First-principles data

formula; case; functional; remark; 0 K thermochemical threshold energy [eV]
gas-phase dissociative ionization e⁻ + Si(NH2)(NMe2)3 → Si(NMe2)3 + NH2⁺ + 2 e⁻; -; r²SCAN-D4//ωB97X-D3(BJ); not checked against measurements; 15.48
the gas-phase ion-pair formation e⁻ + MoO2Cl(NMe2) → MoO2Cl⁻ + NMe2⁺ + e⁻; -; r²SCAN-D4//ωB97X-D3(BJ); "not checked against measurements; a ground state's spin is unsure; the ion is taken intact, though it has a lower isomer"; 9.91
the gas-phase dissociative ionization e⁻ + CoCl2(py) → CoCl(py)⁺ + Cl + 2 e⁻; py: pyridine; ωB97M-V//ωB97X-D3(BJ); not checked against measurements; 10.67
Cl-loss channel forming WCl2(NH2)⁻ in DEA to gaseous WCl3(NH2); -; B2GP-PLYP-D3(BJ)//ωB97X-D3(BJ); "not checked against measurements; a ground state's spin is unsure"; 2.75
dissociative electron ionisation of an isolated S2F2 molecule into SSF⁺, atomic fluorine and 2 outgoing electrons; parent molecule: disulfur difluoride; CCSD(T)//ωB97X-D3(BJ); not checked against measurements; 12.26
gas-phase dissociative electron attachment e⁻ + TeH(OSiMe3) → Te(OSiMe3)⁻ + H; -; CCSD(T)//ωB97X-D3(BJ); not checked against measurements; 0.55
dissociative (e,2e) reaction of gas-phase SO2Br2 leading to neutral SO2Br and the Br⁺ ion; -; CCSD(T)//ωB97X-D3(BJ); not checked against measurements; 13.48
gas-phase DEA reaction e⁻ + IrI → Ir⁻ + I; -; PBE0-D3(BJ)//ωB97X-D3(BJ); not checked against measurements; 1.19
gas-phase dissociative ionization e⁻ + AlMe(SiH3) → AlMe⁺ + SiH3 + 2 e⁻; -; PBE0-D3(BJ)//ωB97X-D3(BJ); not checked against measurements; 9.24
gas-phase dissociative ionization e⁻ + MgEt(OH) → MgEt⁺ + OH + 2 e⁻; -; ωB97M-V//ωB97X-D3(BJ); not checked against measurements; 11.11
the gas-phase ion-pair formation e⁻ + SiMe2(NC4H8) → SiMe(NC4H8)⁺ + CH3⁻ + e⁻; ligand: pyrrolidino; CCSD(T)//ωB97X-D3(BJ); not checked against measurements; 9.42
dissociative electron ionisation of an isolated IrH(PF3) molecule into Ir(PF3)⁺, atomic hydrogen and 2 outgoing electrons; -; CCSD(T)//ωB97X-D3(BJ); "not checked against measurements; includes a large, rough spin-orbit shift"; 11.23